Computed values

| crystal | case | functional | remark | segregation energy E_seg (zero: solute substituting in bulk NiSi, negative: bound) [eV] |
|---|---|---|---|---|
| As substituting for Si at the (101) twin boundary in MnP-type NiSi | substituting for Si 0.3 Å from the boundary plane, one solute atom per 1.01 nm² | r2SCAN meta-GGA | not checked against measurements | -0.25 |